Calculated properties

HZO [Pc, monoclinic], point defect Sr_Hf, polar orthorhombic phase, Hf and Zr in alternate (001) planes, charge -1, spin 1/2, about C1 symmetry, nucleus: Zr with 7 O at 2.03 to 2.29 Å, 4.01 Å from the atom with the most spin by HSE06 hybrid DFT (remark: this charge is never the stable one; the isotropic part lacks core polarization) => ⁹¹Zr dipolar hyperfine term T (A∥ = a_iso + 2T) -5.23 MHz
baddeleyite (zirconia), (Nb_Zr + C_O) complex, charge -2, spin 1/2, on the O site with 4 Zr at a mean 2.21 Å, about C1 symmetry, nucleus: Zr with 6 O at 2.08 to 2.30 Å and 1 C at 2.15 Å, 3.3 Å from the atom with the most spin by DD-PBE0 on HSE06 geometries (remark: hardly checked against measurements for such a metal; the isotropic part lacks core polarization) => ⁹¹Zr dipolar hyperfine term T (A∥ = a_iso + 2T) 0.42 MHz